Calculated properties

| crystal | space group | functional | Bader partial charge averaged over Mn sites [e] | Bader partial charge averaged over O sites [e] | Bader partial charge averaged over F sites [e] |
|---|---|---|---|---|---|
| monoclinic MnOF₂ | P2₁/c, #14 | r2SCAN+U | 1.76 | -0.16 | -0.80 |